Computed values

| crystal | space group | case | theory | remark | workfunction [eV] |
|---|---|---|---|---|---|
| tetragonal V$_2$MoAu (1 1 0) surface | P4/mmm | film 4.4 angstroms in thickness | vdW-DF3-opt1 | - | 4.8 |
| tetragonal MoNiAu$_2$ (1 1 0) surface | P4mm | film 7.8 angstroms in thickness | PBEsol | - | 4.9 |
| orthorhombic TiV$_2$Ir (1 1 0) surface | Ama2 | film 3.9 angstroms in thickness | vdW-DF-C09 | - | 3.3 |
| GdCu | - | (110) film, about 12 Å thick, with In for the outermost Cu | PBEsol | - | 3.5 |
| NaCl-type cerium monoxide (0 0 1) surface | - | film 7.4 angstroms in thickness | r2SCAN+D3(BJ) | - | 2.3 |
| tetragonal PdAuAgIn (1 0 0) surface | I$\bar{4}$m2 | film 6.2 angstroms in thickness | optPBE-vdW | - | 4.6 |
| NiHfAs2 | - | (001) film, about 13 Å thick (on the ordered crystal's own axes), with P for the outermost As | r2SCAN | - | 4.6 |
| tetragonal WRu$_5$Al$_4$ (1 0 1) surface | P4/mmm | film 11.7 angstroms in thickness | r2SCAN | - | 4.0 |
| Hf2NiAsP | P63/mmc | (10-10) surface, 13.0 Å film | r2SCAN | - | 3.9 |
| rhombohedral Au$_6$Cu$_7$ (10$\bar{1}$1) surface | R$\bar{3}$m | film 4.2 angstroms in thickness | LDA | - | 5.2 |
| orthorhombic YCoGe$_2$ (1 0 0) surface | Cmcm | film 4.1 angstroms in thickness | r2SCAN | - | 3.6 |
| cubic ZrCo$_2$Al (1 1 0) surface | Fm$\bar{3}$m | film 6.4 angstroms in thickness | PBEsol | - | 4.3 |
| tetragonal SrInP (1 1 0) surface | P4/nmm | film 9.1 angstroms in thickness | PBEsol | doubtful | 3.9 |
| tetragonal CuFeSb (1 0 0) surface | P4/nmm | film 9.6 angstroms in thickness | r2SCAN | - | 4.4 |
| Mn2Ni4Zn3 | C2/m | (100) surface, 11.2 Å film | HSEsol | - | 3.9 |
| Ti$_2$Ni | - | film with its surfaces parallel to the (101) planes, thickness ≈ 14 Å, indexed as {310} in the underlying cubic cell, Nb substituted for the outermost Ti | LDA | - | 3.4 |